Calculations on tetragonal Ir3Nb4P8 (P-4m2) with DFT-PBE yield a volume of 15 Å³/atom. With DFT-PBE, we obtain for orthorhombic AlGa2Sb3 (Imm2) a volume of 30 Å³/atom.